r²SCAN gives TaP (Fm-3m) a theoretical density of 10.97 g cm⁻³, an E_coh per atom of 6.15 eV/atom and a D(EF) of 0.651 per eV per atom. Measurements on TaP (NbAs type, I41md) find a density of 10.9 g/cm³.
rev-vdW-DF2 predicts that La2GeI2 (R-3m) has a theoretical density of 5.41 g cm⁻³ and an energy relative to competing phases of -10 meV atom⁻¹.
r²SCAN gives CsPt4Ge4 (I4/m) a theoretical density of 10.78 g cm⁻³, an energy relative to competing phases of 26 meV atom⁻¹, an E_coh per atom of 4.79 eV/atom and a D(EF) of 0.15 per eV per atom.
r2SCAN+rVV10 predicts that BaSiP2 (I-42d) has a theoretical density of 3.88 g cm⁻³ and an E_coh per atom of 4.39 eV/atom.